First-principles data

Crystal; Case; Functional; Remark; Result
amorphous In-Ga-Zn-O (In:Ga:Zn = 2:1:2); "In atom (bonded to 5 O; 3.65 Å from the defect) at an O vacancy (charge +2; the missing O was bonded to 2 In, 1 Ga and 1 Zn; nearest metals Ga at 1.6 Å, Zn at 2.1 Å, In at 2.6 Å, In at 2.8 Å and Zn at 3.4 Å)"; LAK on r2SCAN geometries; "such values missed their lab check, which had only other elements; a learned potential made the glass"; ¹¹⁵In quadrupolar coupling constant C_Q -266 MHz
wurtzite Al₀.₇₅Sc₀.₂₅N with 4.17% Zn and 4.17% Zr on the cation sublattice; stress-free, single Al₃₂Sc₁₂Zr₂Zn₂N₄₈ special quasirandom structure, lowest-barrier path found without constraints for polarization reversal in 48 formula units; DFT-LDA; not checked against measurements; transition-state energy for polarization switching, relative to the initial polar state 65.5 meV per formula unit
wurtzite aluminum nitride; vacancy–silicon complex (Va(Al)–Si(Al)), charge 0, spin 1, about C1 symmetry, nucleus: N with 3 Al at 1.87 to 1.89 Å, with the most spin; PBEsol on HSE06 geometries; -; "isotropic ¹⁴N hfcc 10.2 MHz; axial part b of the ¹⁴N hyperfine interaction (A∥ = a_iso + 2b) 14.8 MHz; C_Q(¹⁴N) 4.26 MHz; site spin magnetisation (Voronoi-cell integration) 0.664 electrons"
bare Ir(111); "Mo atom (in Cl3Mo; bonded to 3 Cl, and to 3 Ir of the surface) of the adsorbed product of the step MoCl4* → MoCl3* + Cl* (earlier: MoCl5 dissociates at its bond to Cl), coverage 0.98 per nm²"; r2SCAN+rVV10; the product may have lower forms; "shortest Mo–Cl bond 2.34 angstrom; longest Mo-Cl bond distance 2.43 angstrom; minimum adsorbate–substrate bond length d(Mo–Ir) 2.38 angstrom; distance from Mo to the farthest surface Ir atom bonded to it 3.02 angstrom; height relative to the topmost heavy atom of the surface before adsorption 2.1 angstrom"